Simulation summary

Crystal, Space group, Case, Method, Remark, "E(q = +6, Req of q = +5) − E(q = +6, Req of q = +6) [eV]", "E(q = +5, Req of q = +6) − E(q = +5, Req of q = +5) [eV]"
monoclinic HfO2, P2_1/c, "sulfur-on-oxygen substitution (S_O), on the O site with 3 Hf neighbours at a mean 2.08 Å, net spin 0 μB at charge +6 and 1 μB at charge +5, in a metastable form at charge +6", HISS, it has rearranged away from the named sites; the same atoms are lower as another defect; one charge is never the lowest (negative U); an unsure charge correction; such values missed their lab check, 2.64, 2.85